Computed values

transition-state theory on optB88-vdW//r²SCAN+rVV10 run on w-CoO(0001) with a bridging OH density of 5.7 × 10¹⁴ cm⁻² (Co native oxide model), reaction C4H12NOSi* + H* → C4H13NOSi at a full inhibitor layer of bis(dimethylamino)dimethylsilane (bound by SiMe2(NMe2)2 + H* → SiC4H12N* + C2H7N; 2.8 per nm²), supercell area of 1.40 nm² (remark: r2SCAN+rVV10 missed its lab check on layers' densities and losses; this method nearly closes the oxide's gap) finished: Ea for desorption of the gaseous product (Arrhenius, 250 °C) = 0.96 eV, log10(k_des/s⁻¹) of the gaseous product at 250 °C = 10.1
transition-state theory on optB88-vdW//r²SCAN+rVV10 run on TiN(111) with a full monolayer of O at the next-layer N lattice sites and 1/3 ML H bonded to O, reaction O-H* + HfCl4 → O-HfCl3* + HCl at a full inhibitor layer of 3-hexyne (bound by hexyne + H* → C6H11*; 3.1 per nm²), less one molecule per cell,, at a gas pressure of 10 Pa, in a 1.62 nm² simulation cell (remark: not checked against measurements; with estimated vibrations) finished: Ea for desorption of the gaseous product (Arrhenius, 250 °C) = 0.35 eV, log10(k_des/s⁻¹) of the gaseous product at 250 °C = 11.0